First-principles data

We ran vdW-DF-C09 on nickel-site palladium (next to 8 Al, 4 Ir, 1 Ni and 1 Pt) in IrPtNi2Al4 (space group No. 8) (1 in 8) (remark: doubtful: it includes the strain energy of another functional's geometry) and found that its substitution energy E_sub is -0.34 eV.

When copper-site gold in Sr2Cu2Zn (space group No. 12) (1 in 14) is calculated with PBEsol, the substitution energy E_sub is -1.28 eV.

When sulfur-site phosphorus (next to 3 Al and 1 Zn) in ZnAl5S8 (space group No. 216) (1 in 32) is calculated with LDA (remark: doubtful: it includes the strain energy of another functional's geometry), the substitution energy E_sub is 0.82 eV.

We ran r2SCAN+SOC on silver-site palladium (next to 9 Ag and 3 Au) in AuAg5 (space group No. 189) (1 in 30) (remark: doubtful: it includes the strain energy of another functional's geometry) and found that its substitution energy E_sub is -0.31 eV.

When antimony-site indium in Ca2Pd3Sb (space group No. 194) (1 in 6) is calculated with r2SCAN, the substitution energy E_sub is 0.57 eV.

We ran BLYP+D3(BJ) on indium-site tin (next to 2 As and 2 P) in In2Ga5P6As (space group No. 1) (1 in 4) (remark: doubtful: it includes the strain energy of another functional's geometry) and found that its substitution energy E_sub is 1.07 eV.

When Te substituting for P (site 1 of 2) in BaGe7P12 (space group R-3) (1 in 24) is calculated with r2SCAN, the substitution energy E_sub is 1.48 eV.

We ran r2SCAN on Zr substituting for Sr in SrPt2Zn3 (space group P6/mmm) (1 in 6) and found that its substitution energy E_sub is 0.57 eV.

We ran HSE06 on iron-site copper in Fe2MnSnN (space group No. 123) (1 in 12) (remark: doubtful: the cell isn't fully relaxed) and found that its substitution energy E_sub is -0.23 eV.

When carbon-site silicon in CaC2-type YC2 (1 in 16) is calculated with SCAN+rVV10 (remark: doubtful: it includes the strain energy of another functional's geometry), the substitution energy E_sub is 1.88 eV.

When Si substituting for As (site 2 of 2) in Ga7PAs2Sb4 (space group Cm) (1 in 6) is calculated with r2SCAN+SOC (remark: doubtful: it includes the strain energy of another functional's geometry), the substitution energy E_sub is 1.19 eV.

We ran r2SCAN+SOC on strontium-site calcium in SrPd4Ag (space group No. 216) (1 in 4) and found that its substitution energy E_sub is -0.28 eV.

We ran HSE06 on scandium-site lead (site 3 of 3) in Sc3InAl3N7 (space group No. 8) (1 in 9) (remark: doubtful: it includes the strain energy of another functional's geometry) and found that its substitution energy E_sub is 8.44 eV.

We ran PBEsol on magnesium-site calcium in Li2MgCl4 (space group No. 65) (1 in 4) and found that its substitution energy E_sub is -1.22 eV.

We ran r2SCAN on lanthanum-site hafnium in LaCuO3 (space group No. 167) (1 in 8) (remark: doubtful) and found that its substitution energy E_sub is 0.31 eV.

When antimony-site tin (site 1 of 2) in In2AsSb (space group No. 1) (1 in 8) is calculated with r2SCAN, the substitution energy E_sub is 1.06 eV.

We ran LDA on germanium-site vanadium in Ge2As2Te5 (space group No. 164) (1 in 8) (remark: doubtful: it includes the strain energy of another functional's geometry) and found that its substitution energy E_sub is 0.62 eV.

We ran PBEsol on tantalum-site zirconium in TaRu3Al2 (space group No. 123) (1 in 4) and found that its substitution energy E_sub is 0.17 eV.

When indium-site manganese in alpha′-Ag3In (space group No. 221) (1 in 8) is calculated with HSE06 (remark: doubtful), the substitution energy E_sub is 0.05 eV.

When silver-site mercury in AgAlSiSe4 (space group No. 82) (1 in 5) is calculated with PBEsol, the substitution energy E_sub is 1.15 eV.

When niobium-site hafnium in Nb3Rh (space group No. 223) (1 in 24) is calculated with r2SCAN, the substitution energy E_sub is -0.18 eV.

When selenium-site tellurium (site 1 of 7) in a sheet of In2Ga6Se7S (1 in 14) is calculated with HSE06, the substitution energy E_sub is 0.53 eV.

We ran r2SCAN on iron-site lithium in α-FeSi2 (1 in 8) and found that its substitution energy E_sub is 1.24 eV.

When Zn substituting for In in La3RhAg2In3 (space group P31m) (1 in 9) is calculated with r2SCAN, the substitution energy E_sub is 0.69 eV.